{"compound": "In3GaV4O16", "space_group": "C2", "method": "LDA+U", "hole conductivity effective mass (directional harmonic mean) [m_0]": 1.286}